Simulation summary

| Compound | System | Method | Remark | Result |
|---|---|---|---|---|
| reaction chain-C6* → 2 CCC* on Si-terminated PtSi(011) (axes b < a < c) | chain-C6: a chain of bare carbon atoms | harmonic transition-state theory on optB88-vdW//rev-vdW-DF2 | the same calculation in rev-vdW-DF2 missed its lab check on barriers | log10 of the forward rate coefficient in s⁻¹ at 200 °C -8.3; log10 of the forward rate coefficient in s⁻¹ at 300 °C -4.8; log10 of the forward rate coefficient in s⁻¹ at 400 °C -2.4 |
| gas-phase reaction Si(OCH3)3(CH2CH2CH3) + Si(OH)(NH2)3 → Si(NH2)3(OSi(OCH3)2(CH2CH2CH3)) + CH3OH | second reactant: a molecular model of a silanol on nitride; surface modeled: silicon nitride | r2SCAN-D4//ωB97X-D3(BJ) | not checked against measurements | H(products) − H(reactants) at 298 K -26.9 kJ mol⁻¹ |